Calculated properties

cubic Sn7C (P-43m, No. 215), shear strain of +1.5% between the [001] and [110] directions; r2SCAN; theoretical energy band gap 0.00 eV
Mg2CoZn2Cu (C2/m); optB86b-vdW; average volume per atom 14.6 A^3/atom
tetragonal LiCuSc2Se4 (I-42m, No. 121); r2SCAN; theoretical energy band gap 1.75 eV
cubic MgTi2Ir (Fm-3m, No. 225); optB88-vdW; enthalpy of formation -0.30 eV per atom
tetragonal KGaGeS4 (I-4, No. 82); PBEsol; mean high-frequency relative permittivity 4.982; isotropically averaged refractive index n(λ → ∞) 2.232; optical anisotropy Δn (ne − no) -0.061
tetragonal B2PAs (P-4m2, No. 115), at p = 8 GPa; SOGGA11; average volume per atom 11.9 A^3/atom
Pb2Sn2HgS5 (Cm), -0.75% biaxial strain in the (010) plane; TASK; theoretical direct gap Eg,dir 1.339 eV
cubic TaMo (Fd-3m, No. 227); OFR2; average volume per atom 16.5 A^3/atom